DFT results

* B4MgN2Sc2Zr (R-3m, no. 166): r²SCAN ΔE_f -1.19 eV atom⁻¹
* BLuN2 (P21, no. 4): r²SCAN ΔE_f -1.58 eV atom⁻¹
* Cu2O2Zn (P41212, no. 92): HSEsol ΔE_f -0.89 eV atom⁻¹
* Ba4C3Si4 (P21, no. 4): r²SCAN ΔE_f -0.25 eV atom⁻¹
* FeAsSe (P21/c): r²SCAN ΔE_f -0.20 eV atom⁻¹
* B4F25Mg2Sb3 (P3, no. 143): r2SCAN+rVV10 ΔE_f -3.02 eV atom⁻¹
* Al2N3Sc (Cmc21, no. 36): r²SCAN ΔE_f -1.70 eV atom⁻¹
* AlRe2Ti (Fm-3m, no. 225): PBEsol ΔE_f -0.16 eV atom⁻¹
* F2O6S4Se2 (P-1, no. 2): HSE06+D3 ΔE_f -0.99 eV atom⁻¹
* Co4Mn19S14 (P-4m2, no. 115): r²SCAN ΔE_f -0.83 eV atom⁻¹
* CrRh3 (P63/mmc, no. 194): r²SCAN ΔE_f -0.13 eV atom⁻¹
* FeLi2NiO4 (P2/m, no. 10): r2SCAN+U ΔE_f -1.69 eV atom⁻¹